Crystal & Symmetry & Case & Method & Displacement Δz from the ideal bulk site along the outward normal of the vicinal surface [Å] & Mean signed deviation of bond lengths from their bulk values [%] \\
\hline
nickel monoaluminide & Pm-3m & [1-10] step on the (110) surface, for the 13-coordinate Al atom (2.98 Å bond cutoff), (3 3 -1) vicinal model, 8.6 Å terrace width, non-reconstructed one-layer step, energetically preferred edge termination in PBEsol halfway between the chemical potential limits, 7-coordinate Al as its lowest-coordinated atom, aluminum surplus of 0.5 atoms per edge repeat referenced to crystal and terraces & PBEsol & 0.08 & 0.0 \\